Computed values

Task: estimate the PBEsol result for Si: silicon with 2 Pd and 1 H added, in charge state +1, structure 4565ec.
Answer: energy change from the start -0.42 eV